Calculated properties

formula & system & functional & remark & electronic reaction energy [eV] & reaction free energy with each gas at 1 bar (200 °C) [eV] & reaction free energy with each gas at 1 bar (300 °C) [eV] & reaction free energy with each gas at 1 bar (400 °C) [eV] \\
\hline
reaction HfCl₄(g) + 3 SiH₃N(CH₃)₂(g) → HfSi(s) + 3 HN(CH₃)₂(g) + 2 SiCl₂(g) + 3 H₂(g) & - & RPBE//rev-vdW-DF2 & this method missed its lab check, putting depositions too far uphill & 4.00 & 1.62 & 1.13 & 0.64 \\
reaction Co(iPr-amd)2(g) + 2/3 Si3H8(g) → CoSi2(s) + 2 HiPr-amd(g) + 5/3 H2(g) & HiPr-amd: N,N'-diisopropylacetamidine, iPr-amd: N,N'-diisopropylacetamidinate & optB88-vdW//rev-vdW-DF2 & this method missed its lab check, putting depositions too far uphill & -3.23 & -4.31 & -4.55 & -4.79 \\
reaction Zr(CH3O)(MeCp)2(CH3)(g) + 2/3 Si3H8(g) → ZrSi2(s) + MeCpH(g) + cyclo[C(CH2)CHCHCHCH](g) + 1/2 C2H4(g) + HCHO(g) + 11/3 H2(g) & MeCpH: 1-methylcyclopentadiene & r2SCAN+rVV10//rev-vdW-DF2 & this method missed its lab check, putting depositions too far uphill & 4.83 & 1.02 & 0.33 & -0.35 \\
reaction Sc(acac)3(g) + SiH3Cl(g) → ScSi(s) + 9/4 CH3C(O)CHCCH2(g) + 15/4 CO(g) + 19/4 H2(g) + HCl(g) & acac: acetylacetonate & r2SCAN+rVV10//rev-vdW-DF2 & this method missed its lab check, putting depositions too far uphill & 16.73 & 8.51 & 7.06 & 5.62 \\
reaction Ru(hfac)2(CO)2(g) + 5/2 CH3OH(g) + 6 O2(g) → Ru(s) + 6 CO2(g) + 17/2 CO(g) + 12 HF(g) & hfac: hexafluoroacetylacetonate & optB88-vdW//rev-vdW-DF2 & this method missed its lab check, putting depositions too far uphill & -20.08 & -33.24 & -35.77 & -38.30 \\
the reaction Ir(acac)3(g) + 3 chd(g) → Ir(s) + 7/2 C6H6(g) + 6 CH3CHO(g) & acac: acetylacetonate, chd: 1,3-cyclohexadiene & optB88-vdW//rev-vdW-DF2 & this method missed its lab check, putting depositions too far uphill & 0.72 & -4.26 & -5.18 & -6.10 \\
reaction 1/2 [Cu(iPr-amd)]2(g) + 1/2 H2O2(g) → Cu(s) + CH3CH(CH3)NC(CH3)NC(CH3)CH3(g) + H2O(g) & iPr-amd: N,N'-diisopropylacetamidinate & RPBE//rev-vdW-DF2 & this method missed its lab check, putting depositions too far uphill & -1.53 & -2.53 & -2.72 & -2.91 \\
reaction Ni(tmeda)Cl2(g) + 1/5 (CH3)3CNH2(g) → Ni(s) + 4/5 tmeda(g) + 7/10 C2H4(g) + 3/5 HCN(g) + 2 HCl(g) & tmeda: tetramethylethylenediamine & rev-vdW-DF2 & this method missed its lab check, putting depositions too far uphill & 2.55 & -0.09 & -0.55 & -1.02 \\
Pt(CH₂CHCH₂)₂(g) + 6 (CH₃)₂NNH₂(g) → Pt(s) + 6 CH₃NCH₂(g) + 6 HCN(g) + 11 H₂(g) & - & rev-vdW-DF2 & this method missed its lab check, putting depositions too far uphill & 9.96 & -4.01 & -6.29 & -8.60 \\
reaction TiF₄(g) + 4 SiH₃CH₃(g) → TiSi₂(s) + 2 SiF₂(g) + 4 H₂(g) + 4 CH₄(g) & - & optB88-vdW//rev-vdW-DF2 & this method missed its lab check, putting depositions too far uphill & 0.94 & -1.73 & -2.27 & -2.82 \\
reaction 3 HfSi(s) + SiCl4(g) → 2 HfSi2(s) + HfCl4(g) & - & r2SCAN+rVV10//rev-vdW-DF2 & this method missed its lab check, putting depositions too far uphill & -0.95 & -1.13 & -1.16 & -1.19 \\
the reaction MoOCl4(g) + 3 SiH3CH3(g) → MoSi2(s) + SiCl4(g) + CO(g) + 6 H2(g) + 2 CH3(g) & - & rev-vdW-DF2 & this method missed its lab check, putting depositions too far uphill & 2.77 & -1.19 & -1.87 & -2.57 \\
reaction 2 Ni(iPr-amd)2(g) + 4 [Al(CH3)2Cl]2(g) → Ni2Al3(s) + 4 Al(iPr-amd)Cl2(g) + Al(CH3)3(g) + 13 CH3(g) & iPr-amd: N,N'-diisopropylacetamidinate & RPBE//rev-vdW-DF2 & this method missed its lab check, putting depositions too far uphill & 14.44 & 4.76 & 3.02 & 1.30 \\
the reaction Ti(CH3)2Cp2(g) + 16 H2(g) → Ti(s) + 12 CH4(g) & - & RPBE//rev-vdW-DF2 & this method missed its lab check, putting depositions too far uphill & -13.33 & -8.73 & -8.28 & -7.76 \\
the reaction 2 MoCl4(g) + 2 N2H4(g) → Mo2N(s) + 3/2 N2(g) + 8 HCl(g) & - & r2SCAN+rVV10//rev-vdW-DF2 & this method missed its lab check, putting depositions too far uphill & 0.43 & -3.69 & -4.35 & -5.03 \\
the reaction Co(Me-amd)2(g) + 7 CH3CH2OH(g) → Co(s) + 7 CH3CHO(g) + 2 N2(g) + 8 CH4(g) & Me-amd: N,N'-dimethylacetamidinate & r2SCAN+rVV10//rev-vdW-DF2 & this method missed its lab check, putting depositions too far uphill & -0.66 & -7.91 & -9.17 & -10.41 \\